First-principles data

Formula; Space group; Theory; Interband ε2 (3 eV); Interband ε2 (5 eV)
ordered NbCuGe₀.₅Si₀.₅; P4mm; DFT-r2SCAN; 18; 9.3